First-principles data

Task: estimate the MACE-MPA-0 (machine-learned potential) result for Ba2SnPbHf4O12 (space group Pmm2).
Answer: average volume per atom 15 Å³ per atom